{"compound": "tetragonal Na5CuN2", "space_group": "#139", "method": "r2SCAN", "remark": "doubtful: the cell and its end members may not have kept one structure", "energy of mixing from Cu3N and Na3N in the Pm-3m structure [meV/atom]": -100.4}
{"compound": "NaCu2N", "space_group": "P4/mmm", "method": "HSE06", "remark": "doubtful: it includes the strain energy of another functional's geometry", "energy of mixing from Cu3N and Na3N in the Pm-3m structure [meV/atom]": -178.9}